Simulation summary

At the r2SCAN molecular dynamics level, one impact of a neutral 25 eV Kr atom on a-SiO2 with an areal Si-CH3 density of 4.1 per nm² (incidence angle 0° from the normal, closest approach of the incident line 0.98 Å to H 1.2 Å up and 1.54 Å to H 1.4 Å up from the top, substrate temperature 0 K, depths taken below the uppermost host atom, with negative values above it) (remark: the total energy wasn't well conserved; one trajectory, not a mean; a learned potential made the glass) shows a ΔE_pot at 50.8 fs of 7.54 eV, a ΔE_pot at 64.5 fs of 10.86 eV, a ΔE_pot at 174.6 fs of 9.08 eV, a ΔE_pot at 349.4 fs of 8.45 eV, a ΔE_pot at 489.4 fs of 7.33 eV and a ΔE_pot at 668.7 fs of 4.43 eV.
According to HSE06 on r2SCAN geometries, a Ga atom (bonded to 4 O; 3.64 Å from the defect) at an O vacancy (charge +2; the missing O was bonded to 1 In and 2 Ga; nearest metals Ga at 2.1 Å, Ga at 2.3 Å, In at 3.2 Å, In at 3.4 Å and Ga at 3.5 Å) in amorphous In-Ga-Zn oxide (In:Ga:Zn = 1:2:1) (remark: such values missed their lab check; a learned potential made the glass; the structure isn't a minimum in HSE06; includes a lasting rearrangement of the glass; the sign means little, as η is near 1) has a ⁷¹Ga quadrupolar coupling constant C_Q of 16.9 MHz.
According to PBEsol ΔSCF on r2SCAN+rVV10 geometries, a Hf atom (in a molecule with no bond to the surface; bonded to 4 N) of intact adsorbed Hf(NMe2)4 on β-Si3N4 (0001) with surface densities of 6.0 nm⁻² for NH2 and 6.0 nm⁻² for NH (0.67 nm⁻² coverage) (remark: its lab check passed, but had no case like this; its calibration, in a metal, may not carry over; less sure for a transition metal in a compound) has a Hf 4f7/2 binding energy (referenced to the vacuum level of the adsorbate-free surface, calibrated to one measured line) of 19.30 eV.
At the r2SCAN with HSE06 band edges level, a rhodium dopant on a hafnium site (Rh_Hf) in t-hafnium dioxide (remark: less sure for a partly filled d or f shell; a charge may not be stable; the host's gap may be too narrow) shows an ε(4+/3+) − E_v of 1.31 eV, an E_c − ε(4+/3+) of 5.06 eV, an ε(3+/2+) − E_v of 1.32 eV, an E_c − ε(3+/2+) of 5.05 eV, an ε(2+/+) − E_v of 1.50 eV and an E_c − ε(2+/+) of 4.87 eV.
According to r2SCAN, diamond (Fd-3m) with As on 3.12% of the C sites (5.5×10²¹ cm⁻³) (periodic array of neutral dopants, at the undoped r2SCAN lattice, no spin-orbit coupling) (remark: not checked against measurements; the Fermi level is uncertain) has a Fermi level relative to the conduction band minimum of 0.597 eV.
According to RPBE//r2SCAN+rVV10, the reaction HI(g) → I(surface) + 1/2 H2(g) on clean (2×2) adatom-reconstructed Si(111) surface, with rest atoms, after uptake of 7.8 I atoms/nm² (in-plane supercell area: 1.53 nm2) (remark: r2SCAN+rVV10 missed its lab check on metals; a rebuilt layer, which a real surface needn't reach) has an average reaction energy from zero to this coverage of -1.02 eV.
According to PBEsol on r2SCAN geometries, a beryllium dopant on a niobium site (Be_Nb) in hexagonal niobium disilicide (space group #180) (chemical potentials bounded by the elemental phases or spontaneous vacancy formation, competing compounds not considered) (remark: not checked against measurements) has a dissolution energy of Be from bulk Be (Nb-rich) of 3.72 eV and a dissolution energy of Be from bulk Be (Si-rich) of 1.74 eV.
According to HSE06, interstitial H near the interface of Si3N4 on GaN(1-100) (3.4 Å into the amorphous Si3N4 from interface 2, bonded to 1 N at charge +1, bonded to 1 Si at charge -1) (remark: one site in one model; one charge is only metastable; not converged with the cell's size; this method missed its lab check; includes rebonding) has a total mass-weighted displacement, +1/-1 of 9.2 amu^½ Å.
At the PBEsol ΔSCF on r2SCAN+rVV10 geometries level, a W atom (in F6W; bonded to 6 F, and to O of the surface) of reacted WF6 (split into F5W (on O and Zn) and F (on Zn)) on ZnO(10-10) (wurtzite), fluorinated, 11.9 F per square nanometre (0.75 nm⁻² coverage) (remark: its lab check passed, but had no case like this; the surface is metastable, as it has a lower form; its calibration, in a metal, may not carry over; other products may be lower; less sure, as electrons probably drifted into a level that the hole pulls down; functionals disagree widely; less sure for a transition metal in a compound) shows a W 4f7/2 binding energy (referenced to the vacuum level of the adsorbate-free surface, calibrated to one measured line) of 43.16 eV.
At the PBEsol level, in-plane Mg diffusion at the Cu(111)/TiN(111) coincidence interface (Ti-terminated TiN) (domain-matched at 4:3 surface unit cells, 30° twist, TiN carrying strains of -2.4% and -2.4%) (remark: the same calculation in r2SCAN missed its lab check; an idealized interface) shows an E_m(Mg_Cu–V_Cu) along [-101] of 0.75 eV and an E_m(Mg_Cu–V_Cu) along [1-21] of 0.75 eV.
At the r2SCAN level, cubic elemental ruthenium (space group #225) (under uniaxial tension along [210], all other stress components relaxed) shows an energy relative to the unstrained structure at 1% tensile strain of 1.7 meV atom⁻¹, an energy relative to the unstrained structure at 2.5% tensile strain of 10.6 meV atom⁻¹ and an energy relative to the unstrained structure at 5% tensile strain of 40.7 meV atom⁻¹.
At the ωB97X-D3(BJ) level, the gas-phase ligand exchange MoO2I2 + SiCl4 → MoO2ClI + SiCl3I shows a new Mo–Cl bond length in the first product of 2.24 Å, a MBO(Mo–Cl) for the new bond in the first product of 1.00, a Mo Hirshfeld charge (first product) of 0.82 e, a length of the newly formed Si–I bond in the second product of 2.39 Å, a Mayer bond order of the new Si-I bond in the second product of 1.24 and a Hirshfeld partial charge q(Si) in the second product of 0.29 e.
According to ωB97X-D3(BJ), the gas-phase silylation SiF4 + SiH2Cl2 → SiHCl2SiF3 + HF has a molar reaction entropy Δ_rS at T = 298 K and p = 1 bar of 5.1 J/(mol K) and a reaction zero-point energy change ΔE_ZPE of -3.1 kJ/mol.
At the CCSD(T) with measured sublimation enthalpies and rev-vdW-DF2's formation energy of the solid level, the reaction Ni(tmeda)Cl2(g) + 3 SiH3N(CH3)2(g) → NiSi2(s) + tmeda(g) + 3 CH3NCH2(g) + SiCl2(g) + 6 H2(g) (tmeda: tetramethylethylenediamine) shows a change in enthalpy on reaction, ΔH, at 298 K of 3.94 eV.
At the HSE06 level, an Al vacancy near the interface of pseudomorphic Al0.25Ga0.75N on GaN(0001) (1.0 Å deep in Al0.25Ga0.75N, from interface 2 (N-polar (000-1) GaN against Al0.25Ga0.75N), 4-fold N coordinated) (remark: one site in one model; the defect moves or rebonds away from this site; this method missed its lab check; includes rebonding) shows a vertical transition level relative to the valence band maximum of GaN, q = +4 → +3 of 1.21 eV, a lattice relaxation energy following the vertical +4 → +3 transition of 1.18 eV, a vertical transition level relative to the valence band maximum of GaN, q = +3 → +4 of -0.48 eV, a lattice relaxation energy following the vertical +3 → +4 transition of 0.51 eV and a total mass-weighted displacement, +4/+3 of 6.3 amu^½ Å.
According to PBE0-D3(BJ)//ωB97X-D3(BJ), the gas-phase ion-pair formation e⁻ + NbF5(PMe3) → NbF5⁻ + PMe3⁺ + e⁻ (remark: not checked against measurements) has a thermochemical reaction threshold ΔE(0 K) of 6.95 eV.
At the r2SCAN on r2SCAN+rVV10 geometries level, a C atom (bonded to 2 C and F; one of 2 alike) of intact adsorbed hexafluorobutadiene on bare anatase-phase TiO2 (101) substrate (0.86 nm⁻² coverage) (remark: at best metastable, as a reacted form is lower) shows an atoms-in-molecules (AIM) charge on C in the ground state of 0.86 e, a QTAIM charge of C in the presence of the core hole, including the hole's charge of -0.57 e, an adsorbate Bader electron gain in the core-hole state (overstates charge transfer) of 0.11 and an initial-state C 1s CLS range over like atoms (max − min) of 0.12 eV.
According to r2SCAN, an In atom (bonded to 6 O at 2.04 to 2.38 Å) in amorphous oxide of In and Ga in the atomic ratio 2:1 (no defects, quench #8) (remark: such values missed their lab check, which had only other elements; a learned potential made the glass; the sign means little, as η is near 1) has an indium-115 quadrupolar coupling C_Q of -225 MHz and an asymmetry η_Q of the quadrupole coupling tensor of 0.97.
At the PBEsol level, ordered Te-for-N substitution (1 per 8 N sites) in aluminium nitride (space group #186) (hexagonal wurtzite, P3m1-symmetric Al8N7Te cell with no net charge, stretched along [0001], free of lateral and shear stress) (remark: not checked against measurements; the structure may change to another form before the highest stress; earlier instabilities weren't tested) shows an ε_eng at peak tensile stress of 20 % and a change in ideal tensile strength relative to the pure host of -42.2 %.
At the HSE06-D3(BJ)//r2SCAN+rVV10 level, the reaction SiH3CH3(g) → SiH3* + CH3* (dissociative adsorption; SiH3 goes to the Sn atom and CH3 to the Ge atom) at neighbouring atoms of two dimers in one row (bare Ge and bare Sn) on otherwise H-covered Ge(001)-2×1 (2.56 nm² cell) (remark: not checked against measurements) shows an energy of adsorption before reaction, with negative values for bound states of -0.65 eV and a ΔE_rxn from the separated reactants to the product of -1.64 eV.
At the RPBE//r2SCAN+rVV10 level, the etch step (*Si)2SiCl2 + Cl2(g) → (*Si)SiCl3 + *SiCl (Cl2 breaking the Si-Si back bond; once the site has reacted with 1 Cl2) on dimerized Si0.5Ge0.5(100)-(2×1) with all dimer atoms singly capped by chlorine (initial d(Si–Cl) = 2.04 and 2.06 Å, d(Si–Si) = 2.33 and 2.33 Å at the reacting Si, 2.33 Å bond cleaved, 1.22 nm² supercell) (remark: r2SCAN+rVV10 missed its lab check on barriers; a higher saddle may lie on the way; a lower path may exist; includes the strain of a crowded layer; one random arrangement of the alloy) shows an activation barrier relative to the adsorbed reactants of 1.60 eV, a ΔE‡ measured from the separated reactants of 1.69 eV, an E_a,rev of 2.99 eV and an overall energy barrier (largest rise from any state to a later one) of 1.69 eV.
According to r2SCAN+rVV10, initially bare hexagonal La2O3(0001) after adsorption of 1.7 HCl per nm² (in-plane supercell area: 1.20 nm2) has a mean Bader charge of added Cl bonded to 3 La of -0.78 e and a mean bonded Cl-La interatomic distance, added Cl attached to 3 La of 3.093 Å.
According to r2SCAN molecular dynamics, the recoil ejection of O from the surface of initially adsorbate-free Al(110) slab with O added at an areal density of 8.9 nm⁻² (individual trajectory of oxygen recoiling perpendicularly outward from the very top of the slab, initial kinetic energy 11.0 eV, 2 O–Al bonds to the surface, 0 K, 0.90 nm² cell) has a magnetization integrated over the atomic spheres of the O at 4.78 fs of 0.00 Bohr magnetons, a magnetization integrated over the atomic spheres of the O at 10.17 fs of 0.00 Bohr magnetons, a magnetization integrated over the atomic spheres of the O at 15.67 fs of 0.58 Bohr magnetons, a magnetization integrated over the atomic spheres of the O at 23.82 fs of 0.97 Bohr magnetons, a magnetization integrated over the atomic spheres of the O at 33.53 fs of 1.06 Bohr magnetons and a magnetization integrated over the atomic spheres of the O at 45 fs of 1.16 Bohr magnetons.
According to PBE0-D3(BJ)/SMD//B3LYP-D4, water-induced Si–Ge bond scission in aqueous SiH2(GeH3)-GeH3 (a molecular model of SiGe) (1 additional explicit water molecule(s), neat water, direct mechanism without adduct) (remark: this method missed its lab check; ωB97M-V's barriers for Ge and SiGe are far above those from measured etch rates) has a Gibbs free energy barrier at 25 °C (largest rise from the reactants or any preceding minimum) of 141.6 kJ/mol and a per-bond log10 TST rate (rate in s⁻¹) in water alone at T = 25 °C of -12.0.